Simulation summary

amorphous SiO2 surface model (OH coverage = 4.1 nm⁻²), band of the bend of SiH bonded to two Cl and O (mixed with the skeletal bend at SiH bonded to two Cl and O; the higher in wavenumber of 2 such; one mode per cell) at the reacting site after the step O-H* + SiHCl3 → O-SiHCl2* + HCl, 1.5 nm² cell | r2SCAN+rVV10 (remark: not checked against measurements; one small patch, and a learned potential made the glass; the product may have lower forms) | out-of-plane IR intensity per cell: 1.9 km/mol
GeH4 adsorbed on Si(111)-(1×1)-H with monolayer H termination of the top Si atoms, coverage 0.87 per nm², intact | r2SCAN+rVV10 (remark: not checked against measurements) | adsorption energy (negative if bound): -0.12 eV